DFT results

We ran DFT-r2SCAN on the (-111) surface of Y15Ag16RhSe32 in P1 and found that its surface energy σ is 0.55 J/m².

When Os7Co in No. 187 is calculated with DFT-r2SCAN, the calculated E_g is 0.00 eV.